Computed values

We ran AM05 on tetragonal Ti2Ni4InGa [P4/mmm, no. 123] and found that its density of states within about 0.2 eV of the Fermi level is 1.033 states/eV per atom.

When monoclinic Ni2AgCu5 [C2/m, no. 12] (under biaxial strain of -1% in the (010) plane) is calculated with r2SCAN, the density of states within about 0.2 eV of the Fermi level is 0.467 states/eV per atom, the spin polarisation near the Fermi level is -25.50 %, the largest spin moment on one atom is 0.421 μB and the mean in-plane stress, positive in tension is -2.704 GPa.